Task: estimate the DFT-r2SCAN result for As3CaCu4 (P4/mmm, #123).
Answer: volume 17 Å3/atom